According to r²SCAN, orthorhombic Nb-Ru-Sn compound Nb12RuSn3 [Pmmm] has an unscreened free-electron (Drude) plasma energy of 2.40 eV, a lowest of the three principal unscreened plasma energies of 2.20 eV, a lowest-energy plasmon of 19.67 eV, a plasmonic FOM (−Re ε/Im ε) at 633 nm of 0.27, a solar absorptance of an opaque sample of 35 % and a visible light transmission (VLT) through a 10 nm film of 17 %.

At the r²SCAN level, HfTaV2Ge2 [P4mm] shows an unscreened free-electron (Drude) plasma energy of 3.32 eV, a lowest of the three principal unscreened plasma energies of 2.67 eV, a lowest-energy plasmon of 19.61 eV, a solar absorptance of an opaque sample of 43 %, a visible light transmission (VLT) through a 10 nm film of 21 % and an energy width ΔE of the hyperbolic window of 0.00 eV.

At the r²SCAN level, cubic Pt-Ga compound Pt7Ga [Fm-3m] shows an unscreened free-electron (Drude) plasma energy of 5.32 eV, a plasmonic FOM (−Re ε/Im ε) at 633 nm of 0.66, a solar absorptance of an opaque sample of 26 %, a visible light transmission (VLT) through a 10 nm film of 20 % and a mean interband ε″ (800–2500 nm) of 67.

At the r²SCAN level, Ta5GaSi2 [I4/mcm] shows an unscreened free-electron (Drude) plasma energy of 2.78 eV, a lowest of the three principal unscreened plasma energies of 2.62 eV, a lowest-energy plasmon of 20.65 eV, a solar absorptance of an opaque sample of 44 %, a visible light transmission (VLT) through a 10 nm film of 24 % and an energy width ΔE of the hyperbolic window of 0.00 eV.

According to r²SCAN, pyrite-type RhSe2 [Pa-3] has an unscreened free-electron (Drude) plasma energy of 4.13 eV, a lowest-energy plasmon of 6.89 eV, a solar absorptance of an opaque sample of 52 %, a visible light transmission (VLT) through a 10 nm film of 29 % and a mean interband ε″ (800–2500 nm) of 18.

At the r²SCAN level, cubic Mn-Fe-Co compound Mn2FeCo [F-43m] shows an unscreened free-electron (Drude) plasma energy of 4.78 eV, a lowest-energy plasmon of 15.02 eV, a solar absorptance of an opaque sample of 44 %, a visible light transmission (VLT) through a 10 nm film of 17 % and a mean interband ε″ (800–2500 nm) of 22.

According to r²SCAN, TiFe4Al8 [I4/mmm] has an unscreened free-electron (Drude) plasma energy of 3.57 eV, a lowest of the three principal unscreened plasma energies of 2.74 eV, a lowest-energy plasmon of 18.36 eV, a solar absorptance of an opaque sample of 45 %, a visible light transmission (VLT) through a 10 nm film of 29 % and an energy width ΔE of the hyperbolic window of 0.00 eV.

According to r²SCAN, orthorhombic Ba-Zn-Sn compound Ba3Zn2Sn3 [Cmcm] has an unscreened free-electron (Drude) plasma energy of 1.84 eV, a lowest of the three principal unscreened plasma energies of 1.09 eV, a lowest-energy plasmon of 10.05 eV, a solar absorptance of an opaque sample of 54 %, a visible light transmission (VLT) through a 10 nm film of 30 % and an energy width ΔE of the hyperbolic window of 0.14 eV.

According to r²SCAN, trigonal La-Y-Ag-Sn compound LaYAg2Sn2 [P3m1] has an unscreened free-electron (Drude) plasma energy of 1.51 eV, a lowest of the three principal unscreened plasma energies of 1.00 eV, a lowest-energy plasmon of 12.36 eV, a solar absorptance of an opaque sample of 48 %, a visible light transmission (VLT) through a 10 nm film of 23 % and an energy width ΔE of the hyperbolic window of 0.00 eV.

At the r²SCAN level, monoclinic La-Pt-Al compound La3Pt4Al2 [C2/m] shows an unscreened free-electron (Drude) plasma energy of 3.57 eV, a lowest of the three principal unscreened plasma energies of 2.92 eV, a lowest-energy plasmon of 12.55 eV, a plasmonic FOM (−Re ε/Im ε) at 633 nm of 0.33, a solar absorptance of an opaque sample of 42 % and a visible light transmission (VLT) through a 10 nm film of 35 %.

According to r²SCAN, rhombohedral Sr-Mg-Al compound Sr2Mg3Al [R-3m] has an unscreened free-electron (Drude) plasma energy of 4.33 eV, a lowest of the three principal unscreened plasma energies of 4.03 eV, a lowest-energy plasmon of 10.25 eV, a plasmonic FOM (−Re ε/Im ε) at 633 nm of 1.1, a solar absorptance of an opaque sample of 29 % and a visible light transmission (VLT) through a 10 nm film of 43 %.

According to r²SCAN, tetragonal La-Sc-Pd-Al compound La2ScPd4Al3 [P-4m2] has an unscreened free-electron (Drude) plasma energy of 3.59 eV, a lowest of the three principal unscreened plasma energies of 2.03 eV, a lowest-energy plasmon of 11.91 eV, a plasmonic FOM (−Re ε/Im ε) at 633 nm of 0.48, a solar absorptance of an opaque sample of 39 % and a visible light transmission (VLT) through a 10 nm film of 35 %.

According to r²SCAN, orthorhombic lanthanum palladium arsenide (La2Pd8As) [Amm2] has an unscreened free-electron (Drude) plasma energy of 2.88 eV, a lowest of the three principal unscreened plasma energies of 2.06 eV, a plasmonic FOM (−Re ε/Im ε) at 633 nm of 0.11, a solar absorptance of an opaque sample of 42 %, a visible light transmission (VLT) through a 10 nm film of 22 % and an energy width ΔE of the hyperbolic window of 0.00 eV.

At the r²SCAN level, rhombohedral V-Mo compound VMo7 [R-3m] shows an unscreened free-electron (Drude) plasma energy of 7.21 eV, a lowest of the three principal unscreened plasma energies of 7.11 eV, a lowest-energy plasmon of 11.17 eV, a plasmonic FOM (−Re ε/Im ε) at 633 nm of 0.05, a solar absorptance of an opaque sample of 34 % and a visible light transmission (VLT) through a 10 nm film of 15 %.

According to r²SCAN, B2 YbCd has an unscreened free-electron (Drude) plasma energy of 4.60 eV, a lowest-energy plasmon of 6.75 eV, a plasmonic FOM (−Re ε/Im ε) at 633 nm of 0.45, a solar absorptance of an opaque sample of 34 %, a visible light transmission (VLT) through a 10 nm film of 40 % and a mean interband ε″ (800–2500 nm) of 40.

According to r²SCAN, hexagonal Mo-Mn-Fe compound Mo2MnFe3 [P63/mmc] has an unscreened free-electron (Drude) plasma energy of 2.77 eV, a lowest of the three principal unscreened plasma energies of 2.08 eV, a lowest-energy plasmon of 9.86 eV, a plasmonic FOM (−Re ε/Im ε) at 633 nm of 0.06, a solar absorptance of an opaque sample of 35 % and a visible light transmission (VLT) through a 10 nm film of 14 %.

According to r2SCAN+rVV10, trigonal Ba-Rh-Bi compound Ba2RhBi6 [P-3m1] has an unscreened free-electron (Drude) plasma energy of 3.54 eV, a lowest of the three principal unscreened plasma energies of 2.78 eV, a lowest-energy plasmon of 10.34 eV, a plasmonic FOM (−Re ε/Im ε) at 633 nm of 0.27, a solar absorptance of an opaque sample of 37 % and a visible light transmission (VLT) through a 10 nm film of 23 %.

According to r²SCAN, monoclinic Ca-Sc-Ga compound CaSc5Ga6 [C2/m] has an unscreened free-electron (Drude) plasma energy of 3.36 eV, a lowest of the three principal unscreened plasma energies of 3.24 eV, a lowest-energy plasmon of 14.02 eV, a solar absorptance of an opaque sample of 44 %, a visible light transmission (VLT) through a 10 nm film of 19 % and an energy width ΔE of the hyperbolic window of 0.00 eV.

At the r²SCAN level, tetragonal Pt-Zn compound Pt2Zn [I4/mmm] shows an unscreened free-electron (Drude) plasma energy of 7.62 eV, a lowest of the three principal unscreened plasma energies of 6.36 eV, a lowest-energy plasmon of 21.81 eV, a plasmonic FOM (−Re ε/Im ε) at 633 nm of 0.50, a solar absorptance of an opaque sample of 31 % and a visible light transmission (VLT) through a 10 nm film of 27 %.

According to r²SCAN, Mg3Pd2 [R-3] has an unscreened free-electron (Drude) plasma energy of 5.53 eV, a lowest of the three principal unscreened plasma energies of 5.33 eV, a lowest-energy plasmon of 8.29 eV, a plasmonic FOM (−Re ε/Im ε) at 633 nm of 1.3, a solar absorptance of an opaque sample of 23 % and a visible light transmission (VLT) through a 10 nm film of 38 %.

According to r²SCAN, hexagonal aluminum tantalum sulfide (AlTa4S8) [P63/mmc] has an unscreened free-electron (Drude) plasma energy of 2.58 eV, a lowest of the three principal unscreened plasma energies of 1.93 eV, a lowest-energy plasmon of 0.81 eV, an extent of the optically clear region above the plasmon energy of 0.38 eV, a solar absorptance of an opaque sample of 69 % and a visible light transmission (VLT) through a 10 nm film of 53 %.

According to r²SCAN, cubic Ag-Cu-Sn compound Ag2CuSn [F-43m] has an unscreened free-electron (Drude) plasma energy of 7.00 eV, a lowest-energy plasmon of 11.76 eV, a plasmonic FOM (−Re ε/Im ε) at 633 nm of 0.06, a solar absorptance of an opaque sample of 32 %, a visible light transmission (VLT) through a 10 nm film of 17 % and a mean interband ε″ (800–2500 nm) of 20.

At the r²SCAN level, tetragonal Mg-Ti-Pd compound MgTiPd14 [P4/mmm] shows an unscreened free-electron (Drude) plasma energy of 4.21 eV, a lowest of the three principal unscreened plasma energies of 3.76 eV, a lowest-energy plasmon of 7.90 eV, a plasmonic FOM (−Re ε/Im ε) at 633 nm of 0.53, a solar absorptance of an opaque sample of 30 % and a visible light transmission (VLT) through a 10 nm film of 18 %.

According to r²SCAN, tetragonal Yb-Pt-Pb compound Yb2Pt2Pb [P4/mbm] has an unscreened free-electron (Drude) plasma energy of 3.23 eV, a lowest of the three principal unscreened plasma energies of 3.09 eV, a lowest-energy plasmon of 13.68 eV, a plasmonic FOM (−Re ε/Im ε) at 633 nm of 0.22, a solar absorptance of an opaque sample of 37 % and a visible light transmission (VLT) through a 10 nm film of 26 %.

At the r²SCAN level, La2RuAgN [P4/mmm] shows an unscreened free-electron (Drude) plasma energy of 4.06 eV, a lowest of the three principal unscreened plasma energies of 3.94 eV, a lowest-energy plasmon of 11.64 eV, a plasmonic FOM (−Re ε/Im ε) at 633 nm of 0.19, a solar absorptance of an opaque sample of 44 % and a visible light transmission (VLT) through a 10 nm film of 29 %.

At the r²SCAN level, tetragonal Ba-Rh-Al compound BaRhAl6 [P4/mmm] shows an unscreened free-electron (Drude) plasma energy of 4.86 eV, a lowest of the three principal unscreened plasma energies of 3.37 eV, a lowest-energy plasmon of 12.84 eV, a plasmonic FOM (−Re ε/Im ε) at 633 nm of 0.12, a solar absorptance of an opaque sample of 39 % and a visible light transmission (VLT) through a 10 nm film of 30 %.

At the r²SCAN level, monoclinic Sr-Ni-Zn compound Sr3Ni4Zn2 [C2/m] shows an unscreened free-electron (Drude) plasma energy of 3.60 eV, a lowest of the three principal unscreened plasma energies of 2.59 eV, a lowest-energy plasmon of 6.20 eV, a plasmonic FOM (−Re ε/Im ε) at 633 nm of 0.28, a solar absorptance of an opaque sample of 42 % and a visible light transmission (VLT) through a 10 nm film of 34 %.

At the r²SCAN level, tetragonal Sc-Zr compound ScZr8 [I4/mmm] shows an unscreened free-electron (Drude) plasma energy of 4.57 eV, a lowest of the three principal unscreened plasma energies of 4.41 eV, a lowest-energy plasmon of 7.81 eV, a plasmonic FOM (−Re ε/Im ε) at 633 nm of 0.32, a solar absorptance of an opaque sample of 36 % and a visible light transmission (VLT) through a 10 nm film of 27 %.

According to r²SCAN, fcc Ir [Fm-3m] has an unscreened free-electron (Drude) plasma energy of 10.80 eV, a plasmonic FOM (−Re ε/Im ε) at 633 nm of 0.58, a solar absorptance of an opaque sample of 20 %, a visible light transmission (VLT) through a 10 nm film of 10 % and a mean interband ε″ (800–2500 nm) of 42.

At the r²SCAN level, tetragonal strontium silver phosphide (SrAg2P2) [I4/mmm] shows an unscreened free-electron (Drude) plasma energy of 2.61 eV, a lowest of the three principal unscreened plasma energies of 2.20 eV, a lowest-energy plasmon of 13.93 eV, a solar absorptance of an opaque sample of 62 %, a visible light transmission (VLT) through a 10 nm film of 38 % and an energy width ΔE of the hyperbolic window of 0.00 eV.

According to r²SCAN, orthorhombic Mg-Pd-In compound Mg2Pd2In [Fdd2] has an unscreened free-electron (Drude) plasma energy of 4.66 eV, a lowest of the three principal unscreened plasma energies of 3.98 eV, a lowest-energy plasmon of 11.18 eV, a plasmonic FOM (−Re ε/Im ε) at 633 nm of 0.73, a solar absorptance of an opaque sample of 31 % and a visible light transmission (VLT) through a 10 nm film of 25 %.

According to r²SCAN, orthorhombic Sc-Rh-Pt-Au compound ScRhPtAu [Pmmm] has an unscreened free-electron (Drude) plasma energy of 4.32 eV, a lowest of the three principal unscreened plasma energies of 4.11 eV, a lowest-energy plasmon of 11.25 eV, a solar absorptance of an opaque sample of 43 %, a visible light transmission (VLT) through a 10 nm film of 11 % and an energy width ΔE of the hyperbolic window of 0.00 eV.